## 4H-ZnS, -0.5% equibiaxial strain in (11-20)
HSE results
lattice parameter a: 3.825 Å
unit-cell edge length c: 12.49 Å
crystal density: 4.072 g/cm³
mean distance to the closest neighbouring atom: 2.343 Å
minimum first-shell distance around S: 2.342 Å
longest S bond length in the first coordination shell: 2.348 Å
observed: unstrained ZnS (4H, P63mc): a = 3.82, c = 12.48 Å; unstrained ZnS (α, P63mc): density = 4.087 g/cm³

## Ru2Co5Ni3 (space group P3m1)
PET-OMat-S (machine-learned potential) results
G_Hill: 96.64 GPa
aggregate Young's modulus Y (VRH): 249.8 GPa
elastic stiffness c11: 350.3 GPa
elastic stiffness c12: 150.2 GPa
elastic stiffness c13: 115.9 GPa
elastic stiffness c33: 341.5 GPa

## Ca4Zn2N2BiSb (space group #123)
MACE-MPA-0 (machine-learned potential) results
elastic stiffness c44: 43.41 GPa
Poisson's ratio νH in the Hill approximation: 0.235
isotropic aggregate VP: 4.552 km/s
isotropic aggregate VS: 2.679 km/s
elastic-constant Debye temperature TD: 320.3 K

## BiBr2I (space group #12)
MACE-MPA-0+D3(BJ) (machine-learned potential) results
ΔEf: -0.98 eV/atom

## Ga4Zn2Au8MgLi (space group #139)
r²SCAN results
DOS near EF (about ±0.4 eV): 0.247 states/eV per atom

## AlNi3U2 (space group #194), ε_[11-20] = +1.6%, uniaxial
GGA-PBEsol results
volume per atom: 14.6 Å³ per atom

## YInPb2O7 (space group Imma)
GGA-PBEsol results
ΔEf: -1.63 eV/atom

## AgPd2 (space group #139)
r²SCAN+SOC results
calculated energy band gap: 0.00 eV

## GaAg2Au2 (space group #63)
SG4 results
DOS near EF (about ±0.2 eV): 0.263 states/eV per atom
E − E(C2/c): 47.67 meV/atom

## SnPt2Y (space group #194)
LDA results
DOS near EF (about ±0.2 eV): 0.448 states/eV per atom

## AlNi6Cr (space group #123)
MS0 results
remark: doubtful
volume per atom: 10.8 Å³ per atom

## TiSe5 (space group #63), +1.2% equibiaxial strain in (010)
HSEsol results
calculated energy band gap: 0.00 eV

## Sn2ZrHfO8 (space group #89)
LAK results
calculated energy band gap: 3.90 eV

## Co8RhIr (space group P3m1)
GGA-PBEsol results
crystal density: 11.27 g/cm³
mean distance to the closest neighbouring atom: 2.444 Å
lattice parameter a: 2.551 Å
unit-cell edge length c: 20.05 Å
avg. NN distance at the Rh site (12 neighbors): 2.563 Å

## La2TbAg (space group I4/mmm)
GGA-PBEsol results
lattice parameter a: 5.194 Å
unit-cell edge length c: 17.08 Å
crystal density: 7.849 g/cm³
mean distance to the closest neighbouring atom: 3.240 Å
d_min(Ag–any atom): 3.112 Å

## CoIrLaCa (space group #38)
vdW-DF-cx results
volume per atom: 22.7 Å³ per atom

## NiPt2Fe (space group #123), (001) plane strained biaxially by +1.5%, remaining dimensions unchanged
r²SCAN+SOC results
net magnetic moment μ: 1.28 μB/atom

## Ba2Ga3Al4Ge (space group P-4m2), +3% biaxial strain in the (001) plane
r²SCAN+SOC results
DOS near EF (about ±0.2 eV): 0.249 states/eV per atom
average in-plane stress (tensile positive): 2.906 GPa

## Al5Ni2Ti (space group #8)
SevenNet-l3i5 (machine-learned potential) results
lowest q = 0 optical phonon frequency ν_opt (minus sign if imaginary): 18.58 1/cm

## RaAs2O6 (space group #162), ε_[1-100] = +1.6%, uniaxial
HSE results
calculated direct band gap: 5.378 eV
strain-induced change in total energy: 2.131 meV/atom
stress along the uniaxial loading direction (positive for tension): 3.179 GPa

## InPt7 (space group #225), at the lattice parameters of Hg7In
HSE results
DOS near EF (about ±0.2 eV): 1.732 states/eV per atom
elastic stiffness c11: -55.67 GPa
elastic stiffness c12: -24.66 GPa
elastic stiffness c44: -26.48 GPa

## NiCo2NbSi5 (space group #156), ε_[1-100] = +0.5%, uniaxial
r²SCAN results
volume per atom: 13.5 Å³ per atom

## Fe3N2 (space group I4/mmm), spins alternating (110) planes
vdW-DF results
DOS near EF (about ±0.4 eV): 1.012 states/eV per atom
maximum local spin moment: 2.556 Bohr magnetons

## Ti2C (space group #164)
GGA-PBEsol results
B0: 141 GPa